First-principles data

(2×2)-O/Ru(0001) (0.25 ML, hcp hollow), surface Ru atom (bonded to H and 9 Ru, and to Si of the adsorbate; 1.2 Å below the adsorbate-free surface's top heavy atom) beside intact adsorbed SiH2(NMe2)2, θ = 0.99 nm⁻² by r2SCAN ΔSCF on r2SCAN+rVV10 geometries (remark: its lab check passed, but had no case like this; at best metastable, as a reacted form is lower; a bond of the surface opens) → Ru 3d5/2 core-level binding energy (CLBE, Fermi-level reference, aligned to one measured peak) 279.88 eV, E_B(Ru 3d5/2) − E_B(substrate Ru 3d5/2) -0.12 eV, initial-state component of the Ru 3d5/2 binding energy shift with respect to the substrate line -0.21 eV, final-state (screening) contribution to the Ru 3d5/2 binding energy shift from the substrate line 0.09 eV